{"formula": "wurtzite GaN", "sg": "P63mc", "case": "As on N's site next to Fe on Ga's site, charge +2, spin 5/2, about Cs symmetry, nucleus: Ga with 4 N at 1.93 to 1.96 Å, 3.29 Å from the atom with the most spin, mean of 2 alike", "xc": "DFT-HSE06", "remark": "a state with opposed spins is lower; not HSE06's ground state; the isotropic part lacks core polarization", "principal value of A(⁶⁹Ga) closest to zero [MHz]": 4.63, "⁶⁹Ga A-tensor eigenvalue of intermediate magnitude [MHz]": 5.16, "largest-magnitude principal value of the ⁶⁹Ga hyperfine tensor [MHz]": 8.43}
{"formula": "the gas-phase dissociative ionization e⁻ + Sn(iPr)(NMe2)2 → Sn(iPr)(NMe2) + NMe2⁺ (rearranged) + 2 e⁻", "xc": "PBE0-D3(BJ)//ωB97X-D3(BJ)", "remark": "not checked against measurements", "thermodynamic threshold (T = 0 K) [eV]": 6.98}
{"formula": "HfO2", "sg": "Pca21", "case": "titanium incorporated on the hafnium sublattice adjacent to nitrogen incorporated on the oxygen sublattice, charge 0, spin 1/2, on the O site with 3 Hf at a mean 2.10 Å, about C1 symmetry, nucleus: O with 3 Hf at 2.02 to 2.16 Å, 2.69 Å from the atom with the most spin", "xc": "DD-PBE0 on HSE06 geometries", "remark": "this charge is never the stable one; the electron may be partly the host's own", "isotropic hyperfine interaction with the oxygen-17 nucleus [MHz]": -11.8, "¹⁷O anisotropic HFCC A_aniso (A∥ = A_iso + 2A_aniso) [MHz]": -6.42, "¹⁷O quadrupole coupling constant [MHz]": 1.78, "spin density integrated over the atom's Voronoi cell [electrons]": 0.037}
{"formula": "HfZrO4", "sg": "Pc", "case": "Al on Hf's site next to W on Hf's site, polar orthorhombic phase, Hf and Zr in alternate (001) planes, charge 0, spin 1/2, about C1 symmetry, nucleus: O with 1 Al at 2.07 Å, 2 Zr at 2.16 to 2.35 Å and 1 W at 2.23 Å, 2.23 Å from the atom with the most spin", "xc": "PBEsol on HSE06 geometries", "isotropic hyperfine interaction with the oxygen-17 nucleus [MHz]": -0.46, "¹⁷O anisotropic HFCC A_aniso (A∥ = A_iso + 2A_aniso) [MHz]": -4.22, "¹⁷O quadrupole coupling constant [MHz]": -1.30, "spin density integrated over the atom's Voronoi cell [electrons]": 0.033}